Calculated properties

- Mn2N (P6_3/mmc, #194): GGA-PBEsol bulk modulus K 353 GPa
- Ag2RbPS4 (I-42m, #121): r²SCAN total (electronic + ionic) dielectric constant 9.0
- Ga2AlPSb2 (P3m1, #156), +1.5% uniaxial strain along [1-100]: r²SCAN a-axis lattice constant 4.235 angstrom, unit-cell edge length c 10.28 angstrom, volumetric mass density 4.632 g/cm3, average nearest-neighbor distance 2.513 angstrom, shortest center-to-vertex distance in the P coordination polyhedron 2.360 angstrom, longest P bond length in the first coordination shell 2.545 angstrom
- SrRu2Si2 (I4/mmm, #139): HSE calculated electronic band gap 0.00 eV
- Li2Ba2ZrS5 (C2/m, #12), +1% biaxial strain in the (001) plane: r2SCAN+D3(BJ) lowest zone-center optical phonon frequency (negative if imaginary) 29.22 cm-1, average high-frequency dielectric constant 5.434, long-wavelength index of refraction (isotropic average) 2.331
- ZrNbAs (I4/mmm, #139): HSE bulk modulus K 166 GPa
- Ti4AlN2S (P-6m2, #187): HSE12s calculated electronic band gap 0.00 eV
- SrCoO6Cl (P312): HSE (remark: without LO-TO splitting) highest Γ-point phonon frequency 796 cm-1